D1a WNi4, grain-boundary-free, perfectly rough surfaces (p = 0), orientationally averaged / PBEsol + a Boltzmann size-effect model (remark: not checked against measurements; its bulk resistivity comes from a calculation that missed its lab check) / ρ_film (5 nm, 295 K): 40.6 μΩ cm / ρ_film (10 nm, 295 K): 33.9 μΩ cm / ρ_film (20 nm, 295 K): 30.6 μΩ cm / ρ_film (50 nm, 295 K): 28.7 μΩ cm
Nb3B4 (Immm), grain-boundary-free, perfectly rough surfaces (p = 0), orientationally averaged / PBEsol + a Boltzmann size-effect model (remark: not checked against measurements; its bulk resistivity comes from a calculation that missed its lab check) / ρ_film (5 nm, 295 K): 18.7 μΩ cm / ρ_film (10 nm, 295 K): 14.0 μΩ cm / ρ_film (20 nm, 295 K): 11.4 μΩ cm / ρ_film (50 nm, 295 K): 9.86 μΩ cm
Nb5B6 (Cmmm), (001) surface on top, current in-plane and orthogonal to [100], single-crystal, purely diffuse surfaces, a the shorter of the a and b axes / r2SCAN + a Boltzmann size-effect model (remark: not checked against measurements; its bulk resistivity comes from a calculation that missed its lab check) / ρ_film (5 nm, 295 K): 23.4 μΩ cm / ρ_film (10 nm, 295 K): 17.8 μΩ cm / ρ_film (20 nm, 295 K): 14.9 μΩ cm
ScPtGa (Pnma), (100) single crystal, in-plane transport perpendicular to [010], fully diffuse surface scattering (p = 0) / r2SCAN + a Boltzmann size-effect model (remark: not checked against measurements; its bulk resistivity comes from a calculation that missed its lab check) / ρ_film (5 nm, 295 K): 55.7 μΩ cm / ρ_film (10 nm, 295 K): 49.0 μΩ cm / ρ_film (20 nm, 295 K): 45.3 μΩ cm